formula  functional  remark  result
F-43m CdTe(110)/P41212 MgAs4(100)  r2SCAN+rVV10  -  work per unit area to separate the interface into two free surfaces 0.333 J m⁻²; minimum interfacial distance 2.62 Å; interface dipole barrier 0.292 eV
Fm-3m Pt(110)/Pm-3m CsPbF3(110)  r2SCAN+rVV10  this method failed a lab check: work of separation  work per unit area to separate the interface into two free surfaces 0.893 J m⁻²
Fm-3m TaN(100)/Pnma AlO2H(100)  r2SCAN+rVV10  this method failed a lab check: work of separation  work per unit area to separate the interface into two free surfaces 0.462 J m⁻²
P63/mmc InSe(0001)/Pmn21 Ag3PSe4(010)  r2SCAN+rVV10  -  work per unit area to separate the interface into two free surfaces 0.251 J m⁻²; minimum interfacial distance 3.51 Å; interface dipole barrier -0.0950 eV
Pm-3m SrTiO3(110)/F-43m AlAs(110)  r2SCAN+rVV10  -  work per unit area to separate the interface into two free surfaces 1.70 J m⁻²; minimum interfacial distance 1.81 Å; interface dipole barrier -1.94 eV
C2/c BiVO4(11-1)/I41/a AgTcO4(101), coincidence cell 2  r2SCAN+rVV10  -  work per unit area to separate the interface into two free surfaces 0.984 J m⁻²; minimum interfacial distance 2.44 Å; interface dipole barrier -0.364 eV
P21/c Ba2TiO4(001)/Imma SiB3(110)  r2SCAN+rVV10  -  work per unit area to separate the interface into two free surfaces 1.84 J m⁻²; minimum interfacial distance 1.48 Å; interface dipole barrier -3.33 eV
Pmn21 WTe2(001)/Pa-3 PtAs2(100)  r2SCAN+rVV10  this method failed a lab check: work of separation  work per unit area to separate the interface into two free surfaces 0.468 J m⁻²
R-3c Ti2O3(01-12)/P63mc AlN(11-20)  r2SCAN+rVV10  this method failed a lab check: work of separation  work per unit area to separate the interface into two free surfaces 3.04 J m⁻²
Fm-3m CaO(100) on R-3c AlF3(01-12)  r2SCAN+rVV10  -  work per unit area to separate the interface into two free surfaces 0.360 J m⁻²; minimum interfacial distance 2.39 Å; interface dipole barrier -0.0130 eV
Fm-3m NiO(100)/P63/mmc CuAlO2(10-10)  r2SCAN+rVV10  -  work per unit area to separate the interface into two free surfaces 0.931 J m⁻²; minimum interfacial distance 2.20 Å; interface dipole barrier 0.386 eV
Fm-3m KF(100)/Immm RbO(011), coincidence cell 2  r2SCAN+rVV10  -  work per unit area to separate the interface into two free surfaces 0.188 J m⁻²; minimum interfacial distance 2.86 Å; interface dipole barrier -0.0816 eV